DFT results

hybrid DFT (HSE06) predicts that V_N near the a-Al2O3/a-Si3N4 interface (3.1 Å into the amorphous Si3N4 from interface 2, at a site bonded to 3 Si) (remark: one site in one model; the carrier is trapped on other atoms nearby; this method missed its lab check) has an isotropic part of the 14N hyperfine tensor at the atom with the largest spin, charge state +2 of 30.8 MHz.